Calculated properties

crystal  symmetry  case  method  result
β1-Cu3Al  -  substitutional Ga on the Al site (Ga_Al), substitution level 1/8  DFT-PBEsol  ΔE_sub 0.33 eV
YGa5Al intermetallic  P4/mmm, #123  neutral native Ga interstitial (Ga_i), 28-site supercell, all Δμ = 0 relative to the elemental phases  MACE-MPA-0 (machine-learned potential)  formation enthalpy -0.21 eV
palladium manganese nickel sulfide Pd6MnNiS8  P2/m, #10  -  MACE-MPA-0 (machine-learned potential)  shear modulus (VRH average) 30.07 GPa; Hill-averaged Young's modulus 82.68 GPa; ω_max(Γ) of the simulation cell 381.3 cm-1; enthalpy of mixing ΔH_mix from the P42/m end members Pd3NiS4 and Pd3MnS4 -0.244 meV atom⁻¹; polycrystalline Poisson's ratio ν (Hill average) 0.375; isotropic aggregate VP 5.060 km/s
Ca5PdAu4 intermetallic  -  (110) thin film, ~8 Å thick, outermost Au replaced by Li  DFT-r2SCAN  electronic density of states near the Fermi level (within about 0.2 eV) 0.744 states/eV per atom